First-principles data

Task: estimate the r²SCAN+rVV10 result for the W interstitial (W(i)) in rocksalt PbSe.
Answer: d_min(W–Se), q = +4 2.45 Å and d_min(W–Se), q = +3 2.44 Å

Task: estimate the DD-RSH-CAM result for the W interstitial (W(i)) in 2H-MoSe2 (#194) (remark: this charge state isn't settled).
Answer: d_min(W–Se), q = +3 2.56 Å, d_min(W–Se), q = +2 2.57 Å and d_min(W–Se), q = 0 2.30 Å